Computed values

compound & system & functional & remark & D_0 [eV] \\
\hline
gas-phase dissociation Ti(OiPr)4 → Ti(OiPr)3 + OiPr & - & PBE0-D3(BJ)//ωB97X-D3(BJ) & not checked against measurements & 4.00 \\
gas-phase dissociation Ru(MeCp)(dmpd) → Ru(MeCp) + dmpd & dmpd: 2,4-dimethylpentadienyl & PBE0-D3(BJ)//ωB97X-D3(BJ) & not checked against measurements & 5.08 \\